Within DFT (r2SCAN), AgLa2Ca (space group Immm, No. 71) is found to have a nearest-neighbour La–Ag distance of 3.20 angstrom and a nearest-neighbour Ca–Ag distance of 3.32 angstrom.

CrInF6 (space group C2/m, No. 12) was studied in r2SCAN+U+rVV10, where its K/G equals 1.90, its speed of sound (longitudinal) equals 4.61 km/s, its transverse acoustic velocity equals 2.57 km/s, its Debye velocity equals 2.86 km/s, its ΘD equals 366 K and its minimum lattice thermal conductivity κ_min equals 1.0 W/(m K).

NiPbBaF6 (space group P3, No. 143) was studied in r2SCAN+U, where its valence band effective density of states Nv at 300 K equals 5.9e+20 per cm³, its energy offset ΔE to the next same-spin valence band equals 0.13 eV and its E_VBM − E_VBM(opposite spin) equals 0.15 eV.

Within DFT (r2SCAN), RuMn3Ta4 (space group Pmmm, No. 47) is found to have a colour parameter L* of 81, an a* (CIELAB colour) of -1, a CIELAB b* of -1 and a chroma C* of 2.

Within DFT (r2SCAN), InZr3N (space group Cmcm, No. 63) is found to have a reflectivity at 450 nm of 45 %, a reflectivity at 550 nm of 48 %, a reflectivity at 633 nm of 52 % and a reflectivity at 650 nm of 52 %.

Within DFT (r2SCAN), Pd2Ni2VHf2As4 (space group Pm, No. 6) is found to have a DOS at the Fermi level of 0.26 per eV per atom.

Within r2SCAN with spin–orbit coupling, BaCu4S3 (space group Cmcm) is found to have a r2SCAN Eg w/ SOC of 0.19 eV.

AlZn2CuY4 (space group R-3m, No. 166) was studied in DFT (r2SCAN), where its volume per atom equals 22 Å3/atom.

Within DFT (r2SCAN), Ni5Au (space group Cmmm) is found to have a net μ_spin (SOC) of 3.65 μB per formula unit.

GaNi9Ti2 (space group P4/mmm, No. 123) was studied in DFT (r2SCAN), where its electron occupation of the 3d subshell per titanium atom equals 3.0, its barycentre of the filled part of the Ti 3d band referenced to the Fermi energy equals -2.76 eV, its electron occupation of the 3d subshell per nickel atom equals 8.8, its barycentre of the filled part of the Ni 3d band referenced to the Fermi energy equals -2.04 eV, its electron occupation of the 4s subshell per gallium atom equals 1.3 and its barycentre of the filled part of the Ga 4s band referenced to the Fermi energy equals -7.44 eV.

YIn2Sn2 (space group Cmcm) was studied in DFT (r2SCAN), where its unscreened Drude ħω_p equals 5.65 eV, its lowest bare plasma energy over all polarisations equals 4.26 eV, its lowest-energy plasmon equals 12.92 eV, its −ε1/ε2 at 633 nm equals 0.74, its opaque-surface solar absorptance α_sol equals 25 % and its T_vis of a 10 nm film equals 16 %.

The 193Ir Mössbauer effect in In2ZnIrBa (space group P4/mmm, No. 123) was studied in DFT (r2SCAN), where its Ir isomer shift relative to Ir metal equals -0.16 mm/s.

Within DFT (r2SCAN), TiNpCuS4 (space group Imma, No. 74) is found to have a nearest-neighbour Cu–S distance of 2.31 angstrom, a nearest-neighbour Ti–S distance of 2.45 angstrom and a nearest-neighbour Np–S distance of 2.70 angstrom.

Within DFT (r2SCAN), Ga12Rh6Sr (space group R-3m, No. 166) is found to have a nearest-neighbour Rh–Ga distance of 2.48 angstrom and a nearest-neighbour Sr–Ga distance of 3.30 angstrom.

Sn2AgMg8 (space group C2/m, No. 12) was studied in DFT (r2SCAN), where its colour parameter L* equals 88, its a* (CIELAB colour) equals 0.00, its CIELAB b* equals -2 and its chroma C* equals 2.

NiCuLa2O6 (space group R-3, No. 148) was studied in r2SCAN+U, where its electron occupation of the 3d subshell per nickel atom equals 8.0, its barycentre of the filled part of the Ni 3d band referenced to the Fermi energy equals -3.45 eV, its electron occupation of the 2p subshell per oxygen atom equals 4.9 and its barycentre of the filled part of the O 2p band referenced to the Fermi energy equals -2.65 eV.

Measurements on Mg2Ge (cubic, Fm-3m) find a formation enthalpy of -115.2 kJ/mol (298 K). Mg2Ge (space group P-62m) was studied in DFT (r2SCAN), where its ΔEf equals -0.2 eV/atom.

Within r2SCAN+U, orthorhombic MnYO3 is found to have a VBM offset between the two spin channels of 1.70 eV and a spin splitting between the conduction band edges of 1.92 eV.

La2FeCoSi2 (space group P-4m2) was studied in DFT (r2SCAN), where its shear modulus equals 35.1 GPa, its E equals 85.1 GPa, its Poisson's ratio equals 0.21, its volumetric mass density equals 6.15 g cm⁻³, its hydrostatic bulk modulus equals 44.2 GPa and its universal anisotropy index (5G_V/GR + KV/KR − 6) equals 2.9.

Within r2SCAN with spin–orbit coupling, GaInZn3O6 (space group R3m, No. 160) is found to have a magnitude of the valence-band spin splitting of 0.00 meV and a SOC-induced conduction-band spin splitting of 0.00 meV.

Nb6UKCl18 (space group R3, No. 146) was studied in r2SCAN+U, where its magnitude of the spin contribution to the uranium magnetic moment in the presence of SOC equals 2.59 Bohr magnetons and its net μ_spin (SOC) equals 2.90 μB per formula unit.

Within DFT (r2SCAN), InIrLa2 (space group Cmcm, No. 63) is found to have a theoretical band-gap energy of 0.0 eV.

Within DFT (r2SCAN), Ni2Mg3Si3 (space group Cmcm, No. 63) is found to have a mean atoms-in-molecules (AIM) charge on Mg of 1.61 e, a mean atoms-in-molecules (AIM) charge on Ni of -1.10 e and a mean atoms-in-molecules (AIM) charge on Si of -0.88 e.

Within r2SCAN+rVV10, C19H17Cl2PPd (space group P-1, No. 2) is found to have a mean Pd Bader volume of 21.7 Å3, a mean C Bader volume of 11.7 Å3, a mean P Bader volume of 9.1 Å3, a mean H Bader volume of 6.8 Å3 and a mean Cl Bader volume of 29.2 Å3.

MgCsPO4 (space group Pnma, No. 62) was studied in DFT (r2SCAN), where its electron occupation of the 5p subshell per cesium atom equals 6.0, its occupied Cs 5p band center relative to the valence band maximum equals -6.45 eV, its electron occupation of the 3p subshell per phosphorus atom equals 1.0, its occupied P 3p band center relative to the valence band maximum equals -4.64 eV, its electron occupation of the 2p subshell per oxygen atom equals 5.2 and its occupied O 2p band center relative to the valence band maximum equals -2.35 eV.

Y5PS4 (space group I4/m, No. 87) was studied in DFT (r2SCAN), where its theoretical band-gap energy equals 0.0 eV.

Within r2SCAN+rVV10, UHCl2 (space group P6_3/mmc, No. 194) is found to have an energy offset ΔE to the next same-spin valence band of 0.00 eV.

Hf4N3 (space group C2/m) was studied in DFT (r2SCAN), where its volume per atom equals 13 Å3/atom.

Within DFT (r2SCAN), RhCaNaH6 (space group F-43m, No. 216) is found to have a mean atoms-in-molecules (AIM) charge on Na of 0.85 e, a mean atoms-in-molecules (AIM) charge on Ca of 1.55 e, a mean atoms-in-molecules (AIM) charge on Rh of 0.00 e and a mean atoms-in-molecules (AIM) charge on H of -0.40 e.

Within DFT (r2SCAN), Ga6Ba5H2 (space group P-3c1, No. 165) is found to have an in-plane electron effective mass m*ab of 1.4 m_e and an electron mass parallel to the c-axis of 0.71 m_e.

Within r2SCAN+rVV10, TbPrH2Cl4 (space group P-6m2, No. 187) is found to have an in-plane electron effective mass m*ab of 2.1 m_e.

Within DFT (r2SCAN), Al3CuCa3Si2 (space group P-62m, No. 189) is found to have an unscreened Drude ħω_p of 2.44 eV, a lowest bare plasma energy over all polarisations of 2.26 eV, a lowest-energy plasmon of 13.84 eV, a −ε1/ε2 at 633 nm of 0.01, an opaque-surface solar absorptance α_sol of 44 % and a T_vis of a 10 nm film of 18 %.